r2SCAN on HSE06 geometries run on alpha-alumina, Zr_{Al}–Cl_{O} pair, charge +1, spin 1/2, about C1 symmetry, nucleus: O with 3 Al at 1.85 to 2.04 Å and 1 Zr at 2.20 Å, 2.2 Å from the atom with the most spin finished: e²qQ/h for ¹⁷O = 2.26 MHz, atomic spin population (Voronoi partitioning) = 0.038 electrons
DD-PBE0 on HSE06 geometries run on monoclinic hafnium oxide in No. 14, La_{Hf}–La_{Hf} pair, charge -1, spin 1/2, about C1 symmetry, nucleus: O with 3 Hf at 2.06 to 2.13 Å, 2.51 Å from the atom with the most spin (remark: this charge is never the stable one; the sign means little, as η is near 1) finished: e²qQ/h for ¹⁷O = -1.24 MHz
r2SCAN on HSE06 geometries run on ordered Hf0.5Zr0.5O2 in No. 7, Cr_{Hf}, polar orthorhombic phase, Hf and Zr in alternate (001) planes, charge +1, spin 1/2, about C1 symmetry, nucleus: O with 1 Cr at 1.86 Å and 2 Zr at 2.10 to 2.21 Å, 1.86 Å from the atom with the most spin (remark: may be spin-contaminated) finished: e²qQ/h for ¹⁷O = -4.58 MHz, atomic spin population (Voronoi partitioning) = 0.036 electrons
r2SCAN on HSE06 geometries run on zircon-type hafnium silicate, H_{i}–F_{O} pair, charge +1, spin 1/2, about C1 symmetry, nucleus: O with 1 Si at 1.60 Å and 2 Hf at 2.20 to 2.24 Å, 2.61 Å from the atom with the most spin (remark: this charge is never the stable one) finished: e²qQ/h for ¹⁷O = 3.18 MHz, atomic spin population (Voronoi partitioning) = 0.021 electrons
r2SCAN on HSE06 geometries run on bixbyite indium oxide in No. 206, Sn_{In}–N_{O} pair, charge +1, spin 1/2, on the In site with 6 O at a mean 2.18 Å, about C1 symmetry, nucleus: O with 4 In at 2.16 to 2.23 Å, 2.81 Å from the atom with the most spin finished: e²qQ/h for ¹⁷O = 0.82 MHz, atomic spin population (Voronoi partitioning) = 0.055 electrons
r2SCAN on HSE06 geometries run on C-type yttrium oxide, O_{i}–Ge_{Y} pair, charge +2, spin 1/2, on the Y site with 6 O at a mean 2.28 Å, about C1 symmetry, nucleus: O with 3 Y at 2.26 to 2.35 Å and 1 O at 2.58 Å, with the most spin finished: e²qQ/h for ¹⁷O = -12.7 MHz, atomic spin population (Voronoi partitioning) = 0.732 electrons
r2SCAN on HSE06 geometries run on monoclinic zirconia, H_{i}–Nb_{Zr} pair, charge -1, spin 1/2, about C1 symmetry, nucleus: O with 3 Zr at 2.15 to 2.20 Å, 1 H at 2.26 Å and 1 Nb at 2.26 Å, 2.26 Å from the atom with the most spin (remark: the sign means little, as η is near 1) finished: e²qQ/h for ¹⁷O = 0.94 MHz
r2SCAN on HSE06 geometries run on anatase TiO2 in I41/amd, Y on Ti's site, charge 0, spin 1/2, about C2v symmetry, nucleus: O with 2 Ti at 2.14 Å and 1 Y at 2.33 Å, with the most spin (remark: a lower, rearranged state exists) finished: e²qQ/h for ¹⁷O = -13.7 MHz, atomic spin population (Voronoi partitioning) = 0.844 electrons
r2SCAN on HSE06 geometries run on wurtzite zinc oxide, Na_{Zn}–Ag_{Zn} pair, charge -1, spin 1/2, about Cs symmetry, nucleus: O with 2 Zn at 1.92 Å, 1 Ag at 2.02 Å and 1 Na at 2.25 Å, 2.02 Å from the atom with the most spin (remark: sensitive to the k-mesh) finished: e²qQ/h for ¹⁷O = -4.79 MHz, atomic spin population (Voronoi partitioning) = 0.249 electrons
r2SCAN on HSE06 geometries run on alpha-quartz silica in No. 154, Sn_{Si}–S_{O} pair, charge +3, spin 1/2, about C1 symmetry, nucleus: O with 1 S at 1.55 Å and 1 Si at 1.74 Å, 1.55 Å from the atom with the most spin finished: e²qQ/h for ¹⁷O = -8.32 MHz, atomic spin population (Voronoi partitioning) = 0.149 electrons
DD-PBE0 on HSE06 geometries run on rutile GeO2 in P42/mnm, Si on Ge's site next to a vacancy of Ge, charge -2, spin 1, about C1 symmetry, nucleus: O with 1 Si at 1.80 Å and 1 Ge at 1.93 Å, 4.16 Å from the atom with the most spin (remark: the sign means little, as η is near 1) finished: e²qQ/h for ¹⁷O = -13.1 MHz
r2SCAN on HSE06 geometries run on magnesium oxide in No. 225, V_{Mg}–Ga_{Mg} pair, charge 0, spin 1/2, about Cs symmetry, nucleus: O with 6 Mg at 2.08 to 2.14 Å, 2.94 Å from the atom with the most spin, mean of 2 alike (remark: HSE06, which gave the structure, may spread the hole too far) finished: e²qQ/h for ¹⁷O = -0.68 MHz, atomic spin population (Voronoi partitioning) = 0.032 electrons
r2SCAN on HSE06 geometries run on antiferrodistortive strontium titanate, Os_{Ti}, charge +1, spin 3/2, about C1 symmetry, nucleus: O with 1 Os at 1.95 Å, 1 Ti at 1.98 Å and 2 Sr at 2.70 Å, 1.95 Å from the atom with the most spin, mean of 2 alike (remark: some of the distortion may be the host's own) finished: e²qQ/h for ¹⁷O = -3.71 MHz, atomic spin population (Voronoi partitioning) = 0.132 electrons
hybrid DFT (HSE06) run on beta-Ga2O3 in C2/m, C on O's site next to Fe on Ga's site, charge +3, spin 2, on the Ga site with 6 O at a mean 2.00 Å and the O site with 3 Ga at a mean 1.87 Å, about Cs symmetry, nucleus: O with 1 C at 1.29 Å and 1 Ga at 1.96 Å, 2.71 Å from the atom with the most spin, mean of 2 alike (remark: the sign means little, as η is near 1) finished: e²qQ/h for ¹⁷O = -7.75 MHz, EFG asymmetry parameter η = 0.94
r2SCAN on HSE06 geometries run on hexagonal La2O3 in P-3m1, N on O's site next to N on O's site, charge +2, spin 1, on the O site with 6 La at a mean 2.73 Å and the O site with 4 La at a mean 2.39 Å, about Cs symmetry, nucleus: O with 4 La at 2.36 to 2.42 Å, 3.15 Å from the atom with the most spin, mean of 2 alike (remark: the sign means little, as η is near 1) finished: e²qQ/h for ¹⁷O = 0.45 MHz